Computed values

Hf<sub>5</sub>TeS<sub>3</sub> (Cm); PBEsol; formation energy: -1.1 eV atom⁻¹
Zn<sub>2</sub>Mg<sub>2</sub>S<sub>3</sub>Se (Cmm2); B1WC; calculated bandgap energy: 3.4 eV
ZnBe<sub>4</sub>Te<sub>5</sub> (I-4m2); mBJ; CBM effective mass: 0.41 m₀
CaMg2Co (Cmcm), on the lattice of CaMg2Ir; LDA; DOS near E<sub>F</sub> (about ±0.2 eV): 0.716 states/eV per atom
Al<sub>7</sub>P<sub>4</sub>Sb<sub>3</sub> (R3), -2% (11-20) biaxial strain; HSE06; calculated bandgap energy: 1.6 eV
W<sub>3</sub>Si<sub>2</sub> (P4/mbm), -2% (001) biaxial strain; optB86b-vdW; calculated bandgap energy: 0.0 eV
hexagonal uranium disilicide, +3% (10-10) biaxial strain; PBEsol; lowest q = 0 optical phonon frequency ν<sub>opt</sub> (minus sign if imaginary): 166.7 cm^-1
V<sub>3</sub>TaMo<sub>2</sub>C<sub>4</sub> (P-3m1); PBEsol+DMFT; largest persistent d-electron local moment in the paramagnet: 0.203 Bohr magnetons; max. d-shell μ<sub>inst</sub>: 1.779 Bohr magnetons; mass enhancement factor: 1.180
ruthenium carbide (RuC) (Immm); r2SCAN+SOC; DOS near E<sub>F</sub> (about ±0.2 eV): 0.437 states/eV per atom; average electron speed at the Fermi level: 4.754 10⁵ m/s
In<sub>4</sub>SbTe<sub>3</sub>S (Cm); PBEsol; calculated bandgap energy: 0.0 eV
Ca2ZrSnS6 (P21/c); PBEsol; direction-averaged hole mass m<sub>h</sub> (harmonic mean): 0.556 m₀
GaIn<sub>5</sub>Co<sub>8</sub>Cu<sub>2</sub> (I4/mmm); PBEsol; DOS near E<sub>F</sub> (about ±0.4 eV): 0.983 states/eV per atom; spin polarisation near the Fermi level: -31.94 %; maximum site-projected spin moment: 0.855 Bohr magnetons
LaLu2TaO7 (Cmcm), -0.75% biaxial strain in the (001) plane; PBEsol; onset energy of strong light absorption (abs. coeff. 10/μm): 4.221 eV; R(589 nm): 15.93 %; refractive index at 589 nm: 2.329; optical extinction coefficient at a wavelength of 589 nm: 0.000; refractive index at 193 nm: 2.261; optical extinction coefficient at a wavelength of 193 nm: 1.071
Sn<sub>2</sub>Rh<sub>3</sub>CoSc<sub>2</sub> (Fmmm); PBEsol+DMFT; largest persistent d-electron local moment in the paramagnet: 0.370 Bohr magnetons; max. d-shell μ<sub>inst</sub>: 1.448 Bohr magnetons; mass enhancement factor: 1.262
Nb6Cu7 (R-3m); PET-OMat-S (machine-learned potential); formation energy: 0.0 eV atom⁻¹
Lu<sub>3</sub>O<sub>8</sub> (P-62m), constrained to the U<sub>3</sub>O<sub>8</sub> lattice; r2SCAN (remark: without LO-TO splitting); maximum zone-center phonon frequency (no LO-TO splitting): 493 cm^-1
MoTiCN (P4/mmm); PET-OMAD-S (machine-learned potential); Hill-averaged shear modulus G<sub>H</sub>: 136.5 GPa; Hill-averaged Young's modulus: 349.0 GPa; elastic stiffness c11: 400.0 GPa; elastic stiffness c12: 250.4 GPa; elastic stiffness c13: 108.9 GPa; elastic stiffness c33: 631.4 GPa
Pd<sub>5</sub>YSe (P4/mmm), uniaxially strained by -1.5% along [001]; v2-sregTM (remark: doubtful: the k-mesh, or the interpolation on it, may be too coarse); DOS near E<sub>F</sub> (about ±0.2 eV): 0.463 states/eV per atom
HgZn<sub>2</sub>Co<sub>3</sub>Zr<sub>3</sub> (Amm2), -4.5% (001) biaxial strain; r2SCAN; net magnetization: 0.2 μB/atom
In<sub>3</sub>Au<sub>4</sub>La (P4/mmm); PET-OMAD-S (machine-learned potential); V/N: 23 Å^3/atom
Pb<sub>2</sub>Ga<sub>4</sub>Ca<sub>3</sub> (C2/m); PBEsol; formation energy: -0.4 eV atom⁻¹
AuCs<sub>2</sub>Sb (Cmcm); PBEsol+D3(BJ) (remark: doubtful); CBM effective mass: 0.58 m₀
Ga7PAs4Sb2 (R3m); HSE06; calculated E<sub>g</sub> (direct): 0.264 eV
CrIrAl<sub>2</sub>O<sub>8</sub> (Cmmm); r2SCAN; net magnetization: 0.2 μB/atom